First-principles data

When a Ga atom (with a share of the trapped electrons; neighbours O at 1.88, 1.92, 1.93 and 2.19 Å; nearest metal In at 2.85 Å; 1.76 Å from the defect) at an O vacancy holding one H (charge -1; as H on metal; the missing O was bonded to 1 In, 1 Ga and 1 Zn; nearest metals In at 1.7 Å, Ga at 1.8 Å, Ga at 2.7 Å, Ga at 3.1 Å and In at 3.7 Å) in amorphous InGaZnO_x (In/Ga/Zn molar ratio 3/2/1) is calculated with LAK ΔSCF on r2SCAN geometries (remark: not checked against measurements; a learned potential made the glass; metals trap two of the electrons, and in HSE06 such forms are almost never as stable as charge +1; includes a lasting rearrangement of the glass; without the cell's charged background, about 0.2 eV higher per unit of positive charge), the Ga 2p core-level binding energy shift relative to the Ga average in the defect-free film is -0.53 eV.